DFT results

| compound | system | method | remark | result |
|---|---|---|---|---|
| SiO₂-on-silicon system with (111) substrate orientation | O atom (bonded to 2 Si at 1.62 to 1.64 Å with an angle of 153°; 1.9 Å from the defect's centre; 1.0 Å into the amorphous SiO2 from the interface) at a Si vacancy (charge -1; spin moment 1 μB; 0.9 Å into the Si from the interface) in a stack | PBEsol ΔSCF on HSE06 geometries | atoms' shifts narrowly missed their lab check; one small model of the interface; the carrier is trapped on other atoms nearby | initial-state O 1s binding energy shift relative to the same atom in the defect-free structure -0.36 eV; final-state contribution to the O 1s core-level shift relative to the same atom without the defect 0.16 eV |
| (101) surface of α-cristobalite SiO₂ with a single-silanol density of 4.9 nm⁻² | O atom (in C3H9O4Si; bonded to H and O; donating an H bond to O) of the adsorbed product of the step O-SiHMe(OEt)* + O3 → O-SiMe(OEt)(OOOH)* (earlier: SiHMe(OEt)2 binds at O-H and loses OEt as EtOH), coverage 0.61 × 10¹⁴ cm⁻² | r2SCAN ΔSCF on r2SCAN+rVV10 geometries | not checked against measurements; the product may have lower forms | O 1s XPS shift, initial-state part (ref. O bonded to O in O₃ gas) -0.90 eV |
| bare TiN(100) | O atom (bonded to C and Si, and to Ti of the surface; O-C 1.43 Å, O-Si 1.70 Å, O-surface Ti 2.21 Å) of intact adsorbed Si(OEt)4, coverage 0.86 per nm² | r2SCAN ΔSCF on r2SCAN+rVV10 geometries | not checked against measurements | initial-state part of the O 1s shift (relative to O bonded to C and Si in gaseous Si(OEt)4, after adding the adsorbate-free surface's work function) 0.70 eV |
| SiO₂ on the (001) surface of Si₀.₇₅Ge₀.₂₅ constrained in plane to the silicon lattice | O atom (bonded to 2 Si at 1.63 to 1.66 Å with an angle of 130°; 3.4 Å from the defect's centre; 0.8 Å into the amorphous SiO2 from the interface) at a Si dangling bond (backed by three Si) (charge 0; spin moment 1 μB; 0.8 Å into the Si0.75Ge0.25 from the interface) in a stack | PBEsol ΔSCF on HSE06 geometries | atoms' shifts narrowly missed their lab check; one small model of the interface; the alloy is an ordered stand-in | initial-state O 1s binding energy shift relative to the same atom in the defect-free structure 0.00 eV; final-state contribution to the O 1s core-level shift relative to the same atom without the defect -0.03 eV |